Computed values

[PBE+D3] CeCuSn (P63mc, #186) (remark: doubtful: it includes the strain energy of another functional's geometry): formation energy = -0.42 eV per atom